Calculated properties

the aqueous cleavage of the Ti-O bond of TiF3-OSi(OH)3 (a cluster model of a silicate of Ti) by HCl, 3 further explicit waters, etchant at 1 mol/L, its parts already together, a path on which the metal first binds the new group
functional: ωB97M-V/SMD//B3LYP-D4
remark: this method missed its lab check; no saddle was found, so a constrained structure stands in for it; includes the metal's uptake of water; the metal may hold too few waters; forms with a further bridge, which can be much lower, were left out
electronic energy of the third transition state (Ti–O bond breaking) with respect to the separated reactants: -52.9 kJ/mol

HF-mediated Sn–O bond scission in aqueous Sn(CH$_{3}$)$_{2}$(OH)-OSn(OH)$_{2}$CH$_{3}$ (a molecular model of a tin-oxo photoresist), extra explicit waters: 3, etchant: 1 M, path: new group binds to the metal first
functional: ωB97M-V/SMD//B3LYP-D4
remark: this method missed its lab check; no saddle was found, so a constrained structure stands in for it; includes the metal's uptake of water; the metal may hold too few waters; forms with a further bridge, which can be much lower, were left out
electronic energy of the third transition state relative to the separated reactants (Sn-O forms and Sn-O breaks): -71.5 kJ/mol